Computed values

InBP2 [P-4m2] | DFT-PBEsol (remark: doubtful: the cell and its end members may not have kept one structure) | energy of mixing from InP and BP in the F-43m structure 372.2 meV/atom